Calculated properties

MgSiO3 post-perovskite in Cmcm, +3.38% shear strain between [010] and [100] / TM / strain energy per atom 2.746 meV atom⁻¹ / shear stress 3.160 GPa
Si₇C in Amm2, orthorhombic, biaxial ε_∥ = -1%, (010) plane / Tersoff (force field) / strain energy per atom 2.170 meV atom⁻¹ / half-trace of the in-plane stress tensor (compression negative) -2.042 GPa
BN in P6̄m2, hexagonal, uniaxially strained by +0.5% along [0001] / LDA / strain energy per atom -0.028 meV atom⁻¹ / σ (uniaxial, tension positive) 0.147 GPa
Hf₃N₄ in C2/m, monoclinic, -2.25% (001) biaxial strain, out-of-plane dimension fixed / PET-OMat-S (machine-learned potential) / strain energy per atom 20.14 meV atom⁻¹ / half-trace of the in-plane stress tensor (compression negative) -11.42 GPa
Bi₂TmO₄Br in P4/mmm, tetragonal, biaxial ε_∥ = -0.75%, (001) plane / MACE-MPA-0 (machine-learned potential) / strain energy per atom 1.376 meV atom⁻¹ / half-trace of the in-plane stress tensor (compression negative) -1.688 GPa
Sn₃NiBa in I4mm, tetragonal, biaxial ε_∥ = -1%, (001) plane / PET-OMAD-S (machine-learned potential) / strain energy per atom 1.458 meV atom⁻¹ / half-trace of the in-plane stress tensor (compression negative) -0.996 GPa
NaCl-type GaN, uniaxially strained by +1% along [001] / GGA-PBEsol / strain energy per atom 0.602 meV atom⁻¹ / σ (uniaxial, tension positive) 2.401 GPa
HfTlS₂Cl in P2₁/m, monoclinic, uniaxially strained by -3% along [010] / r²SCAN / strain energy per atom 6.941 meV atom⁻¹ / σ (uniaxial, tension positive) -2.829 GPa
Ga2SeS in R3m, -1% uniaxial strain along [1-100] / rVV10 / strain energy per atom 0.645 meV atom⁻¹ / σ (uniaxial, tension positive) -0.864 GPa
MgZnHfTiN4 in P2/m, +2.4% biaxial strain in the (001) plane, other dimensions held / GGA-PBEsol / strain energy per atom 17.97 meV atom⁻¹ / half-trace of the in-plane stress tensor (compression negative) 10.96 GPa
Ca2SSe in R-3m, +1.5% uniaxial strain along [0001], other dimensions held / MS-PBEl / strain energy per atom 1.626 meV atom⁻¹ / σ (uniaxial, tension positive) 1.372 GPa
Ag₆SrF₈ in R3̄, rhombohedral, uniaxially strained by -1.5% along [11̄00] / r²SCAN (remark: doubtful: the cell may not be fully relaxed) / strain energy per atom 0.146 meV atom⁻¹ / σ (uniaxial, tension positive) -0.115 GPa
PdSn2 in Fm-3m, -3% uniaxial strain along [001] / GGA-PBEsol (remark: doubtful) / strain energy per atom 3.188 meV atom⁻¹
Th2NAsO in P3m1, +1.5% biaxial strain in the (0001) plane / GGA-PBEsol / strain energy per atom 6.493 meV atom⁻¹ / half-trace of the in-plane stress tensor (compression negative) 3.481 GPa
Cu2ZnSnSe4 in I-42m, +2% biaxial strain in the (110) plane, other dimensions held / r²SCAN / strain energy per atom 8.291 meV atom⁻¹ / half-trace of the in-plane stress tensor (compression negative) 2.743 GPa
beta-Ge₃N₄, biaxial ε_∥ = -1%, (101̄0) plane / GGA-PBEsol / strain energy per atom 2.672 meV atom⁻¹ / half-trace of the in-plane stress tensor (compression negative) -3.490 GPa
Cd₂MgBeTe₄ in P4̄2m, tetragonal, biaxial ε_∥ = -1.6%, (001) plane / r²SCAN / strain energy per atom 2.657 meV atom⁻¹ / half-trace of the in-plane stress tensor (compression negative) -0.863 GPa
Al₃Ti₆C₂N in Cm, monoclinic, biaxial ε_∥ = -1.2%, (010) plane / MACE-MPA-0 (machine-learned potential) / strain energy per atom 3.696 meV atom⁻¹ / half-trace of the in-plane stress tensor (compression negative) -3.678 GPa
ordered CdS₀.₅Te₀.₅ in P4̄m2, tetragonal, uniaxially strained by +2.4% along [100] / GGA-PBEsol / strain energy per atom 2.240 meV atom⁻¹ / σ (uniaxial, tension positive) 1.055 GPa
AlIn₂N₃ in P3̄m1, trigonal, biaxial ε_∥ = +2.4%, (0001) plane / GGA-PBEsol / strain energy per atom 16.94 meV atom⁻¹ / half-trace of the in-plane stress tensor (compression negative) 9.941 GPa
HfSiC₂ in Pmc2₁, orthorhombic, biaxial ε_∥ = -2.4%, (001) plane / AM05 / strain energy per atom 15.67 meV atom⁻¹ / half-trace of the in-plane stress tensor (compression negative) -7.885 GPa
CaMgS2 in P4/mmm, +2.4% biaxial strain in the (001) plane / r2SCAN+D4 / strain energy per atom 11.49 meV atom⁻¹ / half-trace of the in-plane stress tensor (compression negative) 3.474 GPa
WMoSc₂Mg₂O₈ in C2/m, monoclinic, uniaxially strained by +1.5% along [010] / PET-OMat-S (machine-learned potential) (remark: not the ground state; doubtful: it relaxed to a cell whose proportions differ from the given one's by over 8%) / strain energy per atom 1.520 meV atom⁻¹ / σ (uniaxial, tension positive) 2.592 GPa
Pb5S2Se2Te in R3m, -2% uniaxial strain along [0001] / AM05 / strain energy per atom 1.683 meV atom⁻¹ / σ (uniaxial, tension positive) -0.924 GPa
SnS in P3m1, trigonal, +1.5% (0001) biaxial strain, out-of-plane dimension fixed / LDA (remark: doubtful: it relaxed to a cell whose proportions differ from the given one's by over 8%) / strain energy per atom 2.565 meV atom⁻¹ / half-trace of the in-plane stress tensor (compression negative) 0.548 GPa
Na₂RbH₃ in Immm, orthorhombic, uniaxially strained by +1.5% along [001] / LDA / strain energy per atom 0.216 meV atom⁻¹ / σ (uniaxial, tension positive) 0.531 GPa
zinc-blende MgSe, biaxial ε_∥ = +2.25%, (111) plane / PET-MAD-S 1.6 (machine-learned potential) / strain energy per atom 7.439 meV atom⁻¹ / half-trace of the in-plane stress tensor (compression negative) 1.957 GPa
chalcopyrite Ga₀.₅Al₀.₅N, biaxial ε_∥ = -2.25%, (001) plane / GGA-PBEsol / strain energy per atom 10.14 meV atom⁻¹ / half-trace of the in-plane stress tensor (compression negative) -6.523 GPa
AlZnBO₄ in I4̄, tetragonal, +1.6% (001) biaxial strain, out-of-plane dimension fixed / vdW-DF-cx / strain energy per atom 5.010 meV atom⁻¹ / half-trace of the in-plane stress tensor (compression negative) 5.229 GPa
ordered Mg₀.₇₅Hg₀.₂₅Te in P4̄3m, cubic, uniaxially strained by +3% along [001] / PET-OMat-S (machine-learned potential) / strain energy per atom 2.100 meV atom⁻¹ / σ (uniaxial, tension positive) 0.680 GPa
CdRbCl₃ in P6₃/mmc, hexagonal, biaxial ε_∥ = +0.75%, (101̄0) plane / GGA-PBEsol / strain energy per atom 0.323 meV atom⁻¹ / half-trace of the in-plane stress tensor (compression negative) 0.240 GPa
La2PtPdP2 in P-6m2, +1% biaxial strain in the (0001) plane / PET-OMat-S (machine-learned potential) / strain energy per atom 2.681 meV atom⁻¹ / half-trace of the in-plane stress tensor (compression negative) 2.019 GPa